- CoSi (space group No. 198), isolated 1.1 nm thick (100) slab, 20 atomic layers, both faces Co/Si-terminated and cut 0.87 Å above the next Co/Si layer, with 5.2 H atoms/nm² adsorbed in an ordered layer on the top face: r2SCAN (remark: not checked against measurements; magnetic here, unlike the bulk, perhaps spuriously) adsorption energy per H atom relative to ½ H2 (negative = bound, no ZPE) -0.34 eV
- CoAl (space group No. 221), isolated 1.2 nm thick (110) slab, 6 atomic layers, with 8.9 H atoms/nm² adsorbed in an ordered layer on the top face: r2SCAN on rescaled PBEsol geometries (remark: not checked against measurements) adsorption energy per H atom relative to ½ H2 (negative = bound, no ZPE) -0.75 eV
- TiSi2 (space group Fddd), free-standing 1.07 nm thick (001) film, with a the shortest axis and c the longest, 5 atomic layers, with 5.1 H atoms/nm² adsorbed in an ordered layer on the top face: RPBE on rescaled r2SCAN geometries (remark: not checked against measurements) adsorption energy per H atom relative to ½ H2 (negative = bound, no ZPE) -0.01 eV
- Rh (space group No. 225), isolated 0.67 nm thick (110) slab, 5 atomic layers, with 9.8 H atoms/nm² adsorbed in an ordered layer on the top face: r2SCAN (remark: not checked against measurements; magnetic here, unlike the bulk, perhaps spuriously) adsorption energy per H atom relative to ½ H2 (negative = bound, no ZPE) -0.43 eV
- Al3Sc (space group No. 221), isolated 3.07 nm thick (111) slab, 13 atomic layers, with 3.5 H atoms/nm² adsorbed in an ordered layer on the top face: RPBE on rescaled r2SCAN geometries (remark: not checked against measurements) adsorption energy per H atom relative to ½ H2 (negative = bound, no ZPE) -0.23 eV
- NiAl (space group No. 221), isolated 1.29 nm thick (100) slab, 9 atomic layers, both faces Al-terminated, with 6.1 H atoms/nm² adsorbed in an ordered layer on the top face: PBEsol on rescaled r2SCAN geometries (remark: not checked against measurements) adsorption energy per H atom relative to ½ H2 (negative = bound, no ZPE) -0.36 eV
- CuAl2 (space group I4/mcm), free-standing 0.57 nm thick (110) film, 5 atomic layers, both faces Al-terminated and cut 1.35 Å above the next Al layer, with 4.9 H atoms/nm² adsorbed in an ordered layer on the top face: PBEsol on rescaled r2SCAN geometries (remark: not checked against measurements) adsorption energy per H atom relative to ½ H2 (negative = bound, no ZPE) -0.34 eV
- CoSi2 (space group No. 225), isolated 1.23 nm thick (111) slab, 12 atomic layers, both faces Si-terminated and cut 0.77 Å above the next Co layer, with 8.2 H atoms/nm² adsorbed in an ordered layer on the top face: PBEsol on rescaled r2SCAN geometries (remark: not checked against measurements) adsorption energy per H atom relative to ½ H2 (negative = bound, no ZPE) -0.41 eV